Relaxed structures from a DFT study of In on Al's site near the interface of amorphous Al2O3 on amorphous In3GaZn2O8

They can include metastable forms and reference structures, such as a clean host or a free molecule. Learned potentials proposed many of the starting structures, and made any amorphous part.

A periodic cell (Al103Ga20In61O316Zn40), relaxed in HSE06:
540
Lattice="11 11 0 -11 11 0 0 0 26.1985" pbc="T T T"
O -3.45 9.483 0.239
O 7.544 9.451 0.25
O 0.335 10.073 0.203
O 0.341 21.064 0.214
In -2.743 3.526 0.393
In -2.734 14.52 0.368
In 2.589 3.737 0.643
O -5.448 7.201 0.624
O 5.532 7.165 0.595
In 2.591 14.757 0.66
Zn -4.071 11.236 0.796
Zn 6.943 11.212 0.812
Zn -7.376 11.328 0.762
Zn 3.597 11.337 0.769
O -1.739 5.165 1.033
Ga -5.245 5.314 1.046
O -1.751 16.165 1.02
Ga -5.256 16.285 1.033
In 3.467 7.46 1.081
O 1.315 7.716 1.122
In -1.61 9.102 1.073
O -4.999 14.201 1.128
O 6.009 14.191 1.138
In 3.479 18.466 1.104
In -1.608 20.088 1.082
O 1.324 18.714 1.151
O 3.872 5.211 1.405
In 0.113 6.012 1.408
O 3.884 16.225 1.419
In 0.103 17.018 1.41
Zn 0.065 2.409 1.612
Zn 0.061 13.417 1.607
O -1.806 2.255 1.708
O 3.272 9.669 1.74
O -1.812 13.26 1.707
O -7.721 9.672 1.752
Zn 1.336 9.714 1.944
O -7.69 13.024 1.914
O 3.307 13.033 1.918
Zn -9.659 9.716 1.956
O 1.065 3.96 2.27
O 1.061 14.969 2.273
O -1.541 7.497 2.394
O -5.138 11.131 2.426
O 5.862 11.12 2.433
O -1.536 18.481 2.402
O -2.139 10.497 2.588
O 8.857 10.497 2.573
O -10.13 11.786 2.575
O 0.869 11.801 2.575
Zn -2.526 5.729 2.721
O -4.468 16.662 2.743
Zn -2.529 16.712 2.719
O -4.465 5.667 2.758
In -5.632 13.133 2.761
In 5.37 13.122 2.766
O 3.907 7.258 3.137
O -7.074 7.259 3.16
Zn 4.118 5.165 3.407
Zn 4.136 16.158 3.425
Zn -2.125 2.698 3.538
Ga -0.664 11.091 3.498
Ga 10.328 11.083 3.496
Ga -8.643 12.529 3.472
Ga 2.355 12.541 3.478
Zn -2.121 13.694 3.541
O 0.567 6.49 3.591
In -6.738 9.434 3.586
O 0.253 9.439 3.624
In 4.255 9.433 3.577
O 0.573 17.493 3.611
O 0.245 20.433 3.635
O -1.563 4.483 4.019
O 7.166 12.947 3.96
O -3.84 12.954 3.953
O -1.558 15.481 4.023
Ga -0.799 7.727 4.099
Ga -0.799 18.723 4.111
O -4.865 8.935 4.211
O 6.13 8.92 4.191
In -3.738 10.699 4.158
In 7.249 10.689 4.155
O -6.272 14.498 4.176
O 4.738 14.487 4.173
In 0.644 4.424 4.3
Zn 2.311 7.09 4.282
O -7.483 11.328 4.297
O 3.512 11.332 4.291
In 0.652 15.428 4.305
Zn 2.32 18.084 4.29
O -0.966 1.465 4.618
In -4.572 6.9 4.583
In 6.428 6.892 4.571
O -0.977 12.458 4.632
O 2.661 5.257 4.822
O 2.676 16.253 4.839
O 1.768 2.565 4.879
O 1.768 13.575 4.889
O -2.465 7.132 4.991
O -2.463 18.128 4.993
O -8.07 8.682 5.232
O 2.931 8.687 5.221
Zn 1.177 9.483 5.378
Zn 1.175 20.479 5.382
O -2.203 10.165 5.626
O 8.8 10.161 5.592
In -4.701 13.876 5.614
In 6.292 13.875 5.617
O -4.156 4.986 5.688
O -4.143 15.985 5.673
O -0.166 8.084 5.869
O -0.177 19.095 5.897
In -2.051 4.967 6.046
Zn -6.671 11.495 6.045
O -4.65 11.499 6.009
Zn 4.305 11.51 6.048
O 6.324 11.486 5.994
In -2.041 15.958 6.055
In 3.102 3.866 6.203
O 0.1 4.845 6.276
O -5.835 6.928 6.267
O 5.159 6.929 6.251
In 3.085 14.882 6.252
O 0.111 15.854 6.278
Zn 1.145 1.575 6.511
In -1.864 12.029 6.514
In 9.126 12.036 6.478
Zn 1.13 12.596 6.516
O -6.495 13.38 6.609
O 4.496 13.394 6.621
O -2.909 2.935 6.759
In -2.123 8.395 6.836
O -2.913 13.932 6.764
In -2.141 19.39 6.822
O -9.835 10.639 6.874
O 1.127 10.662 6.859
Zn 0.362 6.566 7.047
In -7.134 8.224 7.109
In 3.876 8.24 7.107
Zn 0.357 17.566 7.065
Zn -5.172 5.448 7.315
Zn -5.151 16.46 7.296
O -0.418 1.999 7.489
O -0.436 13.094 7.459
O -1.678 6.393 7.627
O -6.671 10.258 7.598
O 4.288 10.279 7.604
O -1.672 17.395 7.637
O 2.101 2.818 7.738
O 1.774 7.752 7.844
O 2.103 13.8 7.774
O 7.151 8.729 7.942
O 1.762 18.739 7.874
O -3.835 8.763 7.976
In 6.417 10.744 7.997
In -4.562 10.766 8.016
O 4.147 4.704 8.051
O 4.132 15.705 8.092
Ga 0.91 9.459 8.2
Ga 0.897 20.445 8.213
O 8.336 11.539 8.394
O -2.65 11.566 8.466
O -0.836 9.067 8.698
In -7.029 13.517 8.688
In 3.979 13.512 8.717
O -0.85 20.125 8.794
O -4.229 4.81 8.939
O 5.925 12.695 8.941
In 7.749 13.746 8.854
In -3.25 13.778 8.855
O -4.202 15.811 8.912
O -5.071 12.701 8.954
In 0.337 2.99 9.093
In 0.337 13.974 9.118
Zn -2.396 5.552 9.226
O -6.644 7.979 9.193
O 4.36 7.993 9.193
Zn -2.395 16.59 9.25
O -1.596 3.81 9.697
Zn 2.196 7.517 9.805
In -4.491 8.092 9.82
In 6.517 8.121 9.827
O -9.217 9.619 9.826
O 1.807 9.619 9.817
In -7.092 10.056 9.796
In 3.94 10.075 9.848
O -1.598 14.833 9.76
Zn 2.21 18.479 9.835
O -7.743 12.017 9.932
In 4.719 5.251 10.002
O 3.261 12.039 10.02
In 4.764 16.204 10.064
Ga -0.937 8.027 10.249
O 6.047 10.14 10.165
In 9.251 11.065 10.179
O -0.143 1.295 10.338
O -4.979 10.105 10.265
In -1.803 11.137 10.306
O -0.121 12.238 10.261
O 1.745 3.791 10.37
O -2.571 7.154 10.371
O 1.721 14.74 10.439
O -2.546 18.201 10.399
Ga -0.887 19.047 10.352
O 0.442 6.907 10.607
O 0.465 17.88 10.649
Zn -9.482 11.432 10.651
Zn 1.508 11.393 10.694
O -6.474 14.296 10.691
O 4.547 14.253 10.723
O 7.944 12.65 10.882
Zn 5.924 12.656 10.941
O 3.132 6.342 11.036
O -3.097 12.739 10.953
Zn -5.115 12.796 10.951
O 5.94 6.505 11.106
O 3.155 17.296 11.068
O -5.056 6.53 11.173
O -1.244 9.454 11.47
O -1.191 20.505 11.527
Ga 2.914 13.765 11.584
Ga -8.102 13.861 11.566
In 1.334 5.361 11.841
In -1.8 2.933 11.874
O -7.356 9.484 11.944
In -1.861 14.078 11.911
In 1.363 16.303 11.894
O 3.699 9.514 12.008
Zn -3.212 6.333 12.13
Zn -3.218 17.509 12.163
In -6.572 7.472 12.324
In 4.44 7.466 12.286
O 2.011 12.319 12.339
O -8.924 12.367 12.283
O -0.202 4.011 12.426
Zn -5.491 10.346 12.418
O -3.101 4.476 12.591
O -0.213 14.98 12.57
O 6.204 8.508 12.729
O -5.733 12.192 12.655
O 5.321 12.192 12.693
O -3.091 15.654 12.674
O 2.822 4.181 12.828
Zn 5.503 10.306 12.78
O -4.897 8.624 12.852
O 2.838 15.071 12.878
Ga -1.106 8.752 13.207
O -1.036 12.326 13.158
O -0.98 1.409 13.309
Ga -1.085 19.976 13.319
O -2.429 7.501 13.473
O -2.325 18.604 13.535
Ga 0.839 1.446 13.604
O 0.621 8.304 13.663
In 2.433 9.424 13.656
In -8.539 9.452 13.654
Ga 0.759 12.405 13.659
O 0.616 19.386 13.728
O 0.85 5.663 14.034
O 3.398 7.509 14.012
O 0.912 16.665 14.033
O 3.345 18.51 14.018
Al -0.07 4.209 14.154
Ga -5.184 12.924 14.228
Ga 5.888 13.005 14.213
O -5.49 14.824 14.165
O 5.658 14.847 14.242
Al -3.766 15.226 14.226
Al -3.496 4.178 14.287
Al 0.002 15.21 14.29
Zn 3.722 4.479 14.41
O -3.374 13.487 14.36
Zn 3.828 15.426 14.388
O 7.692 13.383 14.467
In 7.107 8.532 14.604
In -3.905 8.654 14.628
O 1.307 10.91 14.576
O -9.636 10.97 14.56
O 0.921 2.885 14.742
O -1.57 9.75 14.686
O 6.353 10.467 14.68
O -4.267 10.812 14.699
In -2.32 11.713 14.652
O 9.422 9.954 14.833
O 0.853 13.787 14.866
O -1.582 4.479 15.018
Al 0.703 7.088 14.963
Al 0.774 18.1 14.954
In 9.146 12.09 15.224
O -3.738 5.637 15.366
O -1.342 15.5 15.392
O -3.73 16.619 15.392
O -7.95 9.379 15.709
O 3.063 9.375 15.711
O -0.776 18.289 15.843
O 4.033 5.778 15.942
Al -2.054 5.958 15.93
O -0.846 7.278 15.853
Al -7.366 7.633 15.866
O -5.388 7.628 15.896
Al 3.628 7.63 15.858
O 5.629 7.677 15.946
O 5.25 12.553 15.94
O -5.848 12.724 15.945
O 4.036 16.748 15.895
Al -2.056 17.049 16.006
O 1.891 6.905 16.217
O 1.925 17.889 16.238
O 2.945 3.584 16.285
Al -1.282 9.022 16.308
Al -9.158 10.544 16.272
Al 1.824 10.516 16.272
Al 6.157 11.061 16.306
O 3.033 14.514 16.314
Al -1.217 19.978 16.302
Al -5.244 5.819 16.365
Al 1.194 2.665 16.511
Al 5.747 5.876 16.454
O 8.099 8.423 16.606
O -2.978 8.508 16.609
Al 1.313 13.649 16.637
O -0.632 2.086 16.694
Al 2.312 5.231 16.721
O -2.544 11.271 16.739
Al 2.426 16.216 16.731
O 7.837 11.398 16.806
O 0.28 9.729 16.939
In -4.651 11.334 16.886
O 2.108 12.116 16.908
O -8.967 12.17 16.885
O 0.291 20.749 16.937
O 0.606 4.342 17.046
Al 4.557 13.844 16.979
Al -6.521 13.987 16.989
O 0.754 15.388 17.048
O -0.46 13.134 17.07
Al -1.052 14.877 17.229
O 5.731 15.166 17.227
O -5.254 15.217 17.275
Al -1.235 3.601 17.412
O -5.593 9.636 17.367
O 5.515 9.836 17.399
O -2.122 5.177 17.526
Al -4.51 8.2 17.488
Al 6.558 8.281 17.502
O -2.824 13.985 17.57
O -2.076 16.344 17.648
Al -1.954 12.507 17.765
O 8.034 13.901 17.849
O -7.194 7.717 17.877
O 3.844 7.749 17.867
O -4.401 6.385 17.96
O -4.387 17.455 17.975
Al -3.745 4.478 18.113
Al -3.662 15.45 18.09
O 2.612 10.232 18.223
O -8.412 10.288 18.202
Al -6.963 9.362 18.382
Al 4.107 9.395 18.352
Al 7.919 12.243 18.355
O 2.509 5.333 18.465
O 4.246 13.002 18.471
O -6.85 13.131 18.465
O 2.594 16.321 18.487
Al 0.846 9.654 18.68
Al 2.578 12.112 18.742
Al -8.472 12.171 18.71
Al 0.831 20.663 18.672
O 1.404 2.609 18.81
O 1.561 13.652 18.812
Al 2.691 6.989 18.966
O -4.775 11.481 19.018
Al 2.677 17.976 18.994
Al 1.072 4.403 19.104
Al 1.148 15.435 19.131
O -0.813 3.529 19.203
O 1.31 8.027 19.176
O -4.202 8.526 19.244
O 6.485 11.615 19.186
O -0.712 14.612 19.164
O 1.34 19.072 19.208
O 6.845 8.575 19.253
O -0.839 9.173 19.297
O -0.851 20.136 19.276
O 9.33 11.917 19.376
O -1.543 12.015 19.382
O 0.017 5.795 19.464
O 0.877 11.279 19.534
Al 0.014 12.973 19.527
O 0.097 16.844 19.479
Al -0.122 1.886 19.553
O -10.214 11.242 19.569
Al -3.81 6.82 19.706
Al -3.77 17.835 19.69
O -3.481 15.757 19.847
O -3.515 4.785 19.875
Al -0.36 7.491 19.918
Al -5.941 12.564 19.923
Al -1.531 16.102 19.929
Al -0.332 18.505 19.945
Al -1.584 5.082 19.966
O -2.094 6.851 20.035
Al 5.092 12.557 19.993
O 4.542 9.38 20.143
O -2.067 17.856 20.073
O -6.512 9.362 20.163
Al -4.659 10.028 20.21
Al -1.543 10.466 20.233
Al 6.387 10.02 20.299
Al 9.479 10.392 20.273
O -7.661 11.913 20.387
O 3.377 11.892 20.428
O 3.43 6.809 20.554
O 3.414 17.819 20.585
O 1.814 4.35 20.913
O -5.088 6.42 20.895
O 5.936 6.417 20.857
O -5.096 13.868 20.926
O 1.849 15.368 20.939
O -3.065 10.291 20.997
O 5.907 13.868 20.99
O 7.976 10.243 21.083
O 0.432 1.933 21.287
Al -6.186 7.814 21.307
Al 4.833 7.79 21.294
O 0.502 12.958 21.268
Al -4.855 15.661 21.286
Al 6.121 15.671 21.342
Al 0.962 11.234 21.443
O -5.426 11.416 21.356
O 5.584 11.391 21.408
O 2.06 9.85 21.544
Al -7.207 10.533 21.469
Al 3.792 10.482 21.496
Al -10.049 11.222 21.471
O -1.182 4.667 21.64
Al 2.933 5.526 21.647
O 0.13 7.467 21.63
O -8.919 9.869 21.578
O -1.159 15.681 21.625
O 10.41 10.435 21.747
O -0.607 10.493 21.711
Al 2.945 16.548 21.692
O 0.146 18.486 21.657
O -4.843 8.833 21.958
O 6.168 8.814 21.969
Al 1.356 3.13 22.098
Al 1.393 14.145 22.117
O 4.348 4.596 22.202
O 4.357 15.607 22.248
Al -4.501 12.73 22.256
Al 6.505 12.713 22.315
Al 1.681 8.186 22.382
Al 1.698 19.193 22.412
Al 0.092 5.79 22.521
Al 0.098 16.794 22.528
O -7.389 8.289 22.608
O 3.617 8.317 22.569
Al -3.453 9.632 22.59
Al 7.548 9.6 22.661
O -2.842 13.319 22.672
O 8.16 13.315 22.709
O 1.872 6.342 22.799
O -3.829 15.871 22.811
O 1.867 17.341 22.836
O -3.834 4.875 22.851
Al -2.189 4.127 22.995
O -8.257 13.435 23.009
O 2.763 13.443 23.037
Al -2.184 15.117 22.958
O 0.622 4.08 23.34
O 3.969 10.934 23.299
O -7.016 10.954 23.276
O 0.629 15.078 23.346
O -2.041 8.937 23.412
Al -0.567 10.033 23.395
O -9.998 11.447 23.443
O 1.006 11.444 23.422
Al -0.566 21.012 23.436
O -3.962 11.113 23.547
Al -6.865 14.411 23.499
Al 4.147 14.418 23.541
O -2.038 19.919 23.478
O 7.028 11.098 23.583
O -5.421 13.4 23.664
O 5.58 13.391 23.708
O -1.211 5.924 23.756
O 0.719 8.84 23.848
O -1.198 16.912 23.767
Al -8.358 11.873 23.875
Al 2.636 11.875 23.879
O 0.733 19.839 23.881
O -6.018 6.457 24.125
O 4.986 6.465 24.057
Al -4.467 5.79 24.249
Al -6.883 7.925 24.231
Al 4.113 7.925 24.199
Al -2.497 12.492 24.226
Al -4.475 16.77 24.213
Al -5.586 10.826 24.319
Al 5.402 10.813 24.343
Al 8.525 12.501 24.264
Al -1.785 7.427 24.38
Al -1.78 18.396 24.417
O -1.185 11.334 24.544
O -1.663 3.378 24.614
O 9.82 11.328 24.572
O -1.671 14.38 24.588
O -3.474 7.159 24.822
O -5.648 9.13 24.816
O 5.357 9.11 24.809
O -3.476 18.121 24.83
Al 0.071 3.834 24.97
Al 0.058 14.843 24.967
O 2.786 8.056 25.334
Al 0.51 11.604 25.343
O -6.998 14.388 25.285
O 4.014 14.39 25.321
Al 0.529 0.595 25.352
O 2.793 19.058 25.367
O -8.652 11.601 25.549
O -4.392 4.664 25.611
Al 0.981 8.424 25.608
O 2.329 11.616 25.55
O -3.55 12.798 25.633
Al -5.318 13.595 25.571
Al 5.676 13.56 25.608
O -4.426 15.623 25.564
Al 0.993 19.416 25.634
O 7.452 12.789 25.657
O -0.78 7.807 25.77
Al -4.485 8.236 25.811
Al 6.511 8.208 25.809
O -5.814 11.772 25.812
O 5.179 11.752 25.837
O 0.429 13.318 25.85
O -0.766 18.78 25.801
O 0.457 2.315 25.855
O 1.021 4.926 25.979
O 1.015 15.924 25.986
